DFT results

According to HSE12s, Ca2P (Pnnm) (on the lattice of Sr2P) has a density of states within about 0.2 eV of the Fermi energy of 0.745 states/eV per atom.
According to DFT-LDA, CaZrIr2 (P4/mmm, No. 123) (-3% biaxial strain in the (001) plane) has a density of states within about 0.2 eV of the Fermi energy of 0.358 states/eV per atom.
At the LDA (VWN) level, TiAu4Ag (C2/m) (on the lattice of HfAu4Ag) shows a density of states within about 0.2 eV of the Fermi energy of 0.670 states/eV per atom.
According to DFT-LDA, rutile IrO2 (-1% uniaxial strain along [110]) has a density of states within about 0.2 eV of the Fermi energy of 0.463 states/eV per atom, a strain-induced change in total energy of 1.755 meV/atom and a σ (uniaxial, tension positive) of -5.128 GPa.